{"formula": "homogeneous gas reaction Sn(CH3)4 + SiCl2 → Sn(SiCl2CH3)(CH3)3 (bond insertion)", "xc": "transition-state theory with Eckart tunneling on ωB97M-V//ωB97X-D3(BJ)", "remark": "this method missed its lab check on rates; may be far slower at low pressure", "base-10 logarithm of the high-pressure-limit probability of reaction per collision at 100 °C": -13.1, "base-10 logarithm of the high-pressure-limit probability of reaction per collision at 200 °C": -11.5, "base-10 logarithm of the high-pressure-limit probability of reaction per collision at 300 °C": -10.4, "base-10 logarithm of the high-pressure-limit probability of reaction per collision at 400 °C": -9.6}
{"formula": "the gas-phase protolysis WCl2F4 + HCl → WCl3F3 + HF", "xc": "transition-state theory with Eckart tunneling on ωB97M-V//ωB97X-D3(BJ)", "remark": "this method missed its lab check on rates", "base-10 logarithm of the high-pressure-limit probability of reaction per collision at 100 °C": -18.6, "base-10 logarithm of the high-pressure-limit probability of reaction per collision at 200 °C": -15.5, "base-10 logarithm of the high-pressure-limit probability of reaction per collision at 300 °C": -13.5, "base-10 logarithm of the high-pressure-limit probability of reaction per collision at 400 °C": -12.0}
{"formula": "gas-phase protolysis Ni(EtCp)2 + N2H4 → Ni(NH2NH)(EtCp) + EtCpH", "case": "EtCpH: 1-ethylcyclopentadiene", "xc": "transition-state theory with Eckart tunneling on ωB97M-V//ωB97X-D3(BJ)", "remark": "this method missed its lab check on rates; needs a change of spin, so may be far slower", "log_10 P_rxn per collision (triplet PES, T = 100 °C, high-pressure limit)": -23.1, "log_10 P_rxn per collision (triplet PES, T = 200 °C, high-pressure limit)": -19.4, "log_10 P_rxn per collision (triplet PES, T = 300 °C, high-pressure limit)": -17.0, "log_10 P_rxn per collision (triplet PES, T = 400 °C, high-pressure limit)": -15.2}
{"formula": "gas-phase protolysis NbCp(CO)4 + CH3OH → Nb(CH3O)(CO)4 + CpH", "xc": "transition-state theory with Eckart tunneling on ωB97M-V//ωB97X-D3(BJ)", "remark": "this method missed its lab check on rates", "base-10 logarithm of the high-pressure-limit probability of reaction per collision at 100 °C": -23.7, "base-10 logarithm of the high-pressure-limit probability of reaction per collision at 200 °C": -19.8, "base-10 logarithm of the high-pressure-limit probability of reaction per collision at 300 °C": -17.3, "base-10 logarithm of the high-pressure-limit probability of reaction per collision at 400 °C": -15.5}
{"formula": "gas-phase H2S activation by RhCl(PF3) through oxidative addition to yield RhH(SH)Cl(PF3)", "xc": "transition-state theory with Eckart tunneling on ωB97M-V//ωB97X-D3(BJ)", "remark": "this method missed its lab check on rates; in ωB97M-V at 300 °C it's limited by collisions, so only an upper bound; part of the path wasn't followed, so the barrier may be higher; needs a change of spin, so may be far slower; another path, which needs no crossing of spins, may set the rate; overstated, as the saddle lies below the reactants; may be far slower at low pressure", "log10 of the per-collision reaction probability for the singlet pathway at 100 °C in the high-pressure limit": 0.0, "log10 of the per-collision reaction probability for the singlet pathway at 200 °C in the high-pressure limit": 0.0, "log10 of the per-collision reaction probability for the singlet pathway at 300 °C in the high-pressure limit": 0.0, "log10 of the per-collision reaction probability for the singlet pathway at 400 °C in the high-pressure limit": -0.1}
{"formula": "gas-phase ligand exchange TaH3Cp2 + SiH3N(CH3)2 → TaH2(N(CH3)2)Cp2 + SiH4", "xc": "transition-state theory with Eckart tunneling on ωB97M-V//ωB97X-D3(BJ)", "remark": "not checked against measurements", "base-10 logarithm of the high-pressure-limit probability of reaction per collision at 100 °C": -26.1, "base-10 logarithm of the high-pressure-limit probability of reaction per collision at 200 °C": -22.2, "base-10 logarithm of the high-pressure-limit probability of reaction per collision at 300 °C": -19.5, "base-10 logarithm of the high-pressure-limit probability of reaction per collision at 400 °C": -17.7}
{"formula": "the gas-phase protolysis SiCl3F + HCl → SiCl4 + HF", "xc": "transition-state theory with Eckart tunneling on ωB97M-V//ωB97X-D3(BJ)", "remark": "this method missed its lab check on rates", "base-10 logarithm of the high-pressure-limit probability of reaction per collision at 100 °C": -28.2, "base-10 logarithm of the high-pressure-limit probability of reaction per collision at 200 °C": -23.1, "base-10 logarithm of the high-pressure-limit probability of reaction per collision at 300 °C": -19.7, "base-10 logarithm of the high-pressure-limit probability of reaction per collision at 400 °C": -17.3}
{"formula": "protonolysis reaction MoBr4(g) + HCOOH(g) → Mo(HCOO)Br3(g) + HBr(g)", "xc": "transition-state theory with Eckart tunneling on ωB97M-V//ωB97X-D3(BJ)", "remark": "this method missed its lab check on rates", "base-10 logarithm of the high-pressure-limit probability of reaction per collision at 100 °C": -8.6, "base-10 logarithm of the high-pressure-limit probability of reaction per collision at 200 °C": -7.7, "base-10 logarithm of the high-pressure-limit probability of reaction per collision at 300 °C": -7.0, "base-10 logarithm of the high-pressure-limit probability of reaction per collision at 400 °C": -6.5}
{"formula": "protonolysis reaction Ga(CH3)2F(g) + HF(g) → Ga(CH3)F2(g) + CH4(g)", "xc": "transition-state theory with Eckart tunneling on ωB97M-V//ωB97X-D3(BJ)", "remark": "this method missed its lab check on rates", "base-10 logarithm of the high-pressure-limit probability of reaction per collision at 100 °C": -8.0, "base-10 logarithm of the high-pressure-limit probability of reaction per collision at 200 °C": -7.2, "base-10 logarithm of the high-pressure-limit probability of reaction per collision at 300 °C": -6.6, "base-10 logarithm of the high-pressure-limit probability of reaction per collision at 400 °C": -6.2}
{"formula": "homogeneous gas reaction VOCl3 + SiF2 → VO(SiClF2)Cl2 (bond insertion)", "xc": "transition-state theory with Eckart tunneling on ωB97M-V//ωB97X-D3(BJ)", "remark": "this method missed its lab check on rates; may be far slower at low pressure", "base-10 logarithm of the high-pressure-limit probability of reaction per collision at 100 °C": -6.5, "base-10 logarithm of the high-pressure-limit probability of reaction per collision at 200 °C": -6.1, "base-10 logarithm of the high-pressure-limit probability of reaction per collision at 300 °C": -5.9, "base-10 logarithm of the high-pressure-limit probability of reaction per collision at 400 °C": -5.7}
{"formula": "gas-phase reaction W((CH3)3CN)2(N(CH3)2)2 + N2H4 ⟶ W((CH3)3CNH)((CH3)3CN)(N(CH3)2)2(NH2NH), an addition", "xc": "transition-state theory with Eckart tunneling on ωB97M-V//ωB97X-D3(BJ)", "remark": "not checked against measurements; may be far slower at low pressure", "base-10 logarithm of the high-pressure-limit probability of reaction per collision at 100 °C": -17.3, "base-10 logarithm of the high-pressure-limit probability of reaction per collision at 200 °C": -15.2, "base-10 logarithm of the high-pressure-limit probability of reaction per collision at 300 °C": -13.7, "base-10 logarithm of the high-pressure-limit probability of reaction per collision at 400 °C": -12.6}
{"formula": "homogeneous gas reaction SiCl4 + GeH2 → GeH2ClSiCl3 (bond insertion)", "xc": "transition-state theory with Eckart tunneling on ωB97M-V//ωB97X-D3(BJ)", "remark": "this method missed its lab check on rates; may be far slower at low pressure", "base-10 logarithm of the high-pressure-limit probability of reaction per collision at 100 °C": -6.3, "base-10 logarithm of the high-pressure-limit probability of reaction per collision at 200 °C": -5.9, "base-10 logarithm of the high-pressure-limit probability of reaction per collision at 300 °C": -5.6, "base-10 logarithm of the high-pressure-limit probability of reaction per collision at 400 °C": -5.3}
{"formula": "protonolysis reaction MoI4(g) + HCOOH(g) → Mo(HCOO)I3(g) + HI(g)", "xc": "transition-state theory with Eckart tunneling on ωB97M-V//ωB97X-D3(BJ)", "remark": "this method missed its lab check on rates", "base-10 logarithm of the high-pressure-limit probability of reaction per collision at 100 °C": -9.2, "base-10 logarithm of the high-pressure-limit probability of reaction per collision at 200 °C": -8.2, "base-10 logarithm of the high-pressure-limit probability of reaction per collision at 300 °C": -7.5, "base-10 logarithm of the high-pressure-limit probability of reaction per collision at 400 °C": -7.0}
{"formula": "gas-phase oxidative addition WCp2 + HF → WHCp2F", "xc": "transition-state theory with Eckart tunneling on ωB97M-V//ωB97X-D3(BJ)", "remark": "this method missed its lab check on rates; needs a change of spin, so may be far slower; may be far slower at low pressure; a path in another spin may be far faster; strong spin-orbit coupling is left out", "log_10 P_rxn per collision (triplet PES, T = 100 °C, high-pressure limit)": -12.5, "log_10 P_rxn per collision (triplet PES, T = 200 °C, high-pressure limit)": -10.6, "log_10 P_rxn per collision (triplet PES, T = 300 °C, high-pressure limit)": -9.4, "log_10 P_rxn per collision (triplet PES, T = 400 °C, high-pressure limit)": -8.5}
{"formula": "the gas-phase addition WOF4 + HBr → W(OH)BrF4", "xc": "transition-state theory with Eckart tunneling on ωB97M-V//ωB97X-D3(BJ)", "remark": "not checked against measurements; may be far slower at low pressure", "base-10 logarithm of the high-pressure-limit probability of reaction per collision at 100 °C": -16.0, "base-10 logarithm of the high-pressure-limit probability of reaction per collision at 200 °C": -13.4, "base-10 logarithm of the high-pressure-limit probability of reaction per collision at 300 °C": -11.8, "base-10 logarithm of the high-pressure-limit probability of reaction per collision at 400 °C": -10.5}
{"formula": "protonolysis reaction AlH2(C2H5)(g) + H2(g) → AlH3(g) + C2H6(g)", "xc": "transition-state theory with Eckart tunneling on ωB97M-V//ωB97X-D3(BJ)", "remark": "this method missed its lab check on rates", "base-10 logarithm of the high-pressure-limit probability of reaction per collision at 100 °C": -17.6, "base-10 logarithm of the high-pressure-limit probability of reaction per collision at 200 °C": -14.8, "base-10 logarithm of the high-pressure-limit probability of reaction per collision at 300 °C": -12.9, "base-10 logarithm of the high-pressure-limit probability of reaction per collision at 400 °C": -11.5}
{"formula": "the gas-phase abstraction Ru(acac)3 + H → Ru(CH3C(O)CHC(CH2)O)(acac)2 + H2", "case": "acac: acetylacetonate", "xc": "transition-state theory with Eckart tunneling on ωB97M-V//ωB97X-D3(BJ)", "remark": "not checked against measurements", "base-10 logarithm of the high-pressure-limit probability of reaction per collision at 100 °C": -6.2, "base-10 logarithm of the high-pressure-limit probability of reaction per collision at 200 °C": -5.5, "base-10 logarithm of the high-pressure-limit probability of reaction per collision at 300 °C": -4.9, "base-10 logarithm of the high-pressure-limit probability of reaction per collision at 400 °C": -4.5}
{"formula": "gas-phase abstraction Ti(CH3)2Cp2 + NH2 → Ti(CH2)(CH3)Cp2 + NH3", "xc": "transition-state theory with Eckart tunneling on ωB97M-V//ωB97X-D3(BJ)", "remark": "not checked against measurements", "base-10 logarithm of the high-pressure-limit probability of reaction per collision at 100 °C": -6.3, "base-10 logarithm of the high-pressure-limit probability of reaction per collision at 200 °C": -5.9, "base-10 logarithm of the high-pressure-limit probability of reaction per collision at 300 °C": -5.6, "base-10 logarithm of the high-pressure-limit probability of reaction per collision at 400 °C": -5.4}
{"formula": "Si(CH3)3(N(CH3)2)(g) + PH3(g) → CH3Si(CH3)2PH2(g) + HN(CH3)2(g)", "xc": "transition-state theory with Eckart tunneling on ωB97M-V//ωB97X-D3(BJ)", "remark": "this method missed its lab check on rates", "base-10 logarithm of the high-pressure-limit probability of reaction per collision at 100 °C": -25.5, "base-10 logarithm of the high-pressure-limit probability of reaction per collision at 200 °C": -21.1, "base-10 logarithm of the high-pressure-limit probability of reaction per collision at 300 °C": -18.3, "base-10 logarithm of the high-pressure-limit probability of reaction per collision at 400 °C": -16.2}
{"formula": "gas-phase ligand exchange between GaH2F and SiH4 to form GaH3 and SiH3F", "xc": "transition-state theory with Eckart tunneling on ωB97M-V//ωB97X-D3(BJ)", "remark": "not checked against measurements", "base-10 logarithm of the high-pressure-limit probability of reaction per collision at 100 °C": -7.0, "base-10 logarithm of the high-pressure-limit probability of reaction per collision at 200 °C": -6.3, "base-10 logarithm of the high-pressure-limit probability of reaction per collision at 300 °C": -5.8, "base-10 logarithm of the high-pressure-limit probability of reaction per collision at 400 °C": -5.4}
{"formula": "the gas-phase abstraction Cu(iPr-amd) + CH3 → Cu(CH3CH(CH3)NC(CH3)NC(CH3)CH3) + CH4", "case": "iPr-amd: N,N'-diisopropylacetamidinate", "xc": "transition-state theory with Eckart tunneling on ωB97M-V//ωB97X-D3(BJ)", "remark": "not checked against measurements; overstated, as the saddle lies below the reactants", "base-10 logarithm of the high-pressure-limit probability of reaction per collision at 100 °C": -0.8, "base-10 logarithm of the high-pressure-limit probability of reaction per collision at 200 °C": -1.4, "base-10 logarithm of the high-pressure-limit probability of reaction per collision at 300 °C": -1.9, "base-10 logarithm of the high-pressure-limit probability of reaction per collision at 400 °C": -2.1}
{"formula": "the gas-phase oxidative addition Rh(Me-amd)(CO)2 + SiH2Cl2 → RhH(Me-amd)(SiHCl2)(CO)2", "case": "Me-amd: N,N'-dimethylacetamidinate", "xc": "transition-state theory with Eckart tunneling on ωB97M-V//ωB97X-D3(BJ)", "remark": "this method missed its lab check on rates; may be far slower at low pressure", "base-10 logarithm of the high-pressure-limit probability of reaction per collision at 100 °C": -10.6, "base-10 logarithm of the high-pressure-limit probability of reaction per collision at 200 °C": -9.6, "base-10 logarithm of the high-pressure-limit probability of reaction per collision at 300 °C": -9.0, "base-10 logarithm of the high-pressure-limit probability of reaction per collision at 400 °C": -8.6}
{"formula": "gas-phase ligand exchange MoH2Cp2 + SiCl4 = MoHClCp2 + SiHCl3", "xc": "transition-state theory with Eckart tunneling on ωB97M-V//ωB97X-D3(BJ)", "remark": "not checked against measurements", "base-10 logarithm of the high-pressure-limit probability of reaction per collision at 100 °C": -24.7, "base-10 logarithm of the high-pressure-limit probability of reaction per collision at 200 °C": -20.7, "base-10 logarithm of the high-pressure-limit probability of reaction per collision at 300 °C": -18.1, "base-10 logarithm of the high-pressure-limit probability of reaction per collision at 400 °C": -16.2}
{"formula": "vapor-phase protonolysis of Al(CH3CH(CH3)O)(CH3)2 with CH3SH, yielding Al(CH3CH(CH3)O)(CH3S)(CH3) + CH4", "xc": "transition-state theory with Eckart tunneling on ωB97M-V//ωB97X-D3(BJ)", "remark": "this method missed its lab check on rates", "base-10 logarithm of the high-pressure-limit probability of reaction per collision at 100 °C": -10.4, "base-10 logarithm of the high-pressure-limit probability of reaction per collision at 200 °C": -9.6, "base-10 logarithm of the high-pressure-limit probability of reaction per collision at 300 °C": -9.0, "base-10 logarithm of the high-pressure-limit probability of reaction per collision at 400 °C": -8.5}
{"formula": "the gas-phase protolysis Rh(acac)(cod) + (CH3)2NNH2 → Rh(CH3N(CH3)NH)(cod) + Hacac", "case": "Hacac: acetylacetone (enol), acac: acetylacetonate, cod: 1,5-cyclooctadiene", "xc": "transition-state theory with Eckart tunneling on ωB97M-V//ωB97X-D3(BJ)", "remark": "this method missed its lab check on rates", "base-10 logarithm of the high-pressure-limit probability of reaction per collision at 100 °C": -17.6, "base-10 logarithm of the high-pressure-limit probability of reaction per collision at 200 °C": -15.3, "base-10 logarithm of the high-pressure-limit probability of reaction per collision at 300 °C": -13.8, "base-10 logarithm of the high-pressure-limit probability of reaction per collision at 400 °C": -12.7}
{"formula": "gas-phase reaction Ru(C2H5)Cp(CO)2 + Si(NH2)(OSiH3)3 → Ru(NH2)Cp(CO)2 + Si(OSiH3)3(CH2CH3)", "case": "second reactant: a molecular model of an amino group on oxide; surface modeled: silicon oxynitride", "xc": "transition-state theory with Eckart tunneling on ωB97M-V//ωB97X-D3(BJ)", "remark": "not checked against measurements; part of the path wasn't followed, so the barrier may be higher", "base-10 logarithm of the high-pressure-limit probability of reaction per collision at 100 °C": -41.7, "base-10 logarithm of the high-pressure-limit probability of reaction per collision at 200 °C": -34.8, "base-10 logarithm of the high-pressure-limit probability of reaction per collision at 300 °C": -30.3, "base-10 logarithm of the high-pressure-limit probability of reaction per collision at 400 °C": -27.0}
{"formula": "gas-phase oxidative addition Ru(chd)(CO)2 + PH3 → RuH(PH2)(chd)(CO)2", "case": "chd: 1,3-cyclohexadiene", "xc": "transition-state theory with Eckart tunneling on ωB97M-V//ωB97X-D3(BJ)", "remark": "this method missed its lab check on rates; overstated, as the saddle lies below the reactants; may be far slower at low pressure; the pair may be trapped as a complex", "base-10 logarithm of the high-pressure-limit probability of reaction per collision at 100 °C": 0.0, "base-10 logarithm of the high-pressure-limit probability of reaction per collision at 200 °C": -0.1, "base-10 logarithm of the high-pressure-limit probability of reaction per collision at 300 °C": -0.4, "base-10 logarithm of the high-pressure-limit probability of reaction per collision at 400 °C": -0.8}